Calculated properties

According to GW (G0W0@r2SCAN), monoclinic Cd<sub>2</sub>Ge<sub>2</sub>AsP<sub>3</sub> (C2) has a calculated least direct gap of 1.33 eV, a quasiparticle weight at valence top of 0.76, a quasiparticle weight at conduction bottom of 0.78, a calculated band gap with spin-orbit coupling of 1.32 eV and a calculated least direct gap with spin-orbit coupling of 1.32 eV.
At the HSE06 level, CdP4O11 (P-1) shows a calculated least direct gap of 6.47 eV and a calculated band gap with spin-orbit coupling of 6.47 eV.
At the r2SCAN level, trigonal Rb<sub>3</sub>SmV<sub>2</sub>O<sub>8</sub> (P-3m1) (remark: 4f levels left out) shows a calculated least direct gap of 3.91 eV.
According to HSE06, orthorhombic CaB<sub>2</sub>O<sub>4</sub> (Pbcn) has a calculated least direct gap of 7.29 eV and a calculated band gap with spin-orbit coupling of 7.12 eV.